We ran LDA on Nb2TaTi (Pmmm) and found that its volume is 16.7 Å³/atom.

We ran PET-OMat-S (machine-learned potential) on Bi2RuAlO6 (Fm-3m) (at 6 GPa) and found that its volume is 11.3 Å³/atom.